Calculated properties

crystal; symmetry; case; method; result; measured
cubic BaIn2O4; Fd-3m; gap: G0W0; the Bethe-Salpeter equation (on r2SCAN's bands); "BSE binding energy of the lowest singlet exciton 0.293 eV; energy of the first bright exciton relative to the lowest singlet exciton 253 meV; offset above S_1 of the lowest singlet exciton that is not optically dark 253 meV; energy of the lowest singlet exciton relative to the lowest triplet 28.6 meV"; -
antiperovskite FLi3Se; -; -; the Bethe-Salpeter equation (on r2SCAN's bands); "BSE binding energy of the lowest singlet exciton 0.402 eV; energy of the first bright exciton relative to the lowest singlet exciton 0.000 meV; offset above S_1 of the lowest singlet exciton that is not optically dark 0.000 meV; total oscillator strength per unit volume of the lowest-energy bright exciton 26.47 per nm³; oscillator strength f of the lowest-energy bright exciton, maximized over light polarization 26.5 per nm³"; -
rhombohedral BN; R3m; -; the Bethe-Salpeter equation (on r2SCAN's bands); "BSE binding energy of the lowest singlet exciton 0.692 eV; energy of the first bright exciton relative to the lowest singlet exciton 0.000 meV; total oscillator strength per unit volume of the lowest-energy bright exciton 1.76 per nm³; energy of the lowest singlet exciton relative to the lowest triplet 62.1 meV"; BN (hexagonal, P63/mmc): exciton binding energy 130 meV
monoclinic ordered Sn0.5Ge0.5F2; C2; -; the Bethe-Salpeter equation (on r2SCAN's bands); "BSE binding energy of the lowest singlet exciton 0.777 eV; energy of the first bright exciton relative to the lowest singlet exciton 0.000 meV; offset above S_1 of the lowest singlet exciton that is not optically dark 0.000 meV; total oscillator strength per unit volume of the lowest-energy bright exciton 4.54 per nm³; oscillator strength f of the lowest-energy bright exciton, maximized over light polarization 13.6 per nm³; energy of the lowest singlet exciton relative to the lowest triplet 1095.5 meV"; -
rock-salt OSr; -; -; the Bethe-Salpeter equation (on r2SCAN's bands); "BSE binding energy of the lowest singlet exciton 0.517 eV; energy of the first bright exciton relative to the lowest singlet exciton 8 meV; total oscillator strength per unit volume of the lowest-energy bright exciton 4.33 per nm³; energy of the lowest singlet exciton relative to the lowest triplet 45.8 meV"; -
monoclinic As4O14SiTi; C2; gap: G0W0; the Bethe-Salpeter equation (on r2SCAN's bands); "BSE binding energy of the lowest singlet exciton 1.468 eV; energy of the lowest singlet exciton relative to the lowest triplet 61.1 meV"; -
β-O2Se; Pmc2_1; -; the Bethe-Salpeter equation (on r2SCAN's bands); "BSE binding energy of the lowest singlet exciton 1.246 eV; energy of the first bright exciton relative to the lowest singlet exciton 0.000 meV; offset above S_1 of the lowest singlet exciton that is not optically dark 0.000 meV; total oscillator strength per unit volume of the lowest-energy bright exciton 3.61 per nm³; oscillator strength f of the lowest-energy bright exciton, maximized over light polarization 10.8 per nm³; energy of the lowest singlet exciton relative to the lowest triplet 481.5 meV"; -
orthorhombic GaH4Li; Cmcm; -; the Bethe-Salpeter equation (on r2SCAN's bands); "BSE binding energy of the lowest singlet exciton 0.988 eV; energy of the first bright exciton relative to the lowest singlet exciton 0.000 meV; total oscillator strength per unit volume of the lowest-energy bright exciton 5.28 per nm³; oscillator strength f of the lowest-energy bright exciton, maximized over light polarization 15.8 per nm³; energy of the lowest singlet exciton relative to the lowest triplet 597.4 meV"; -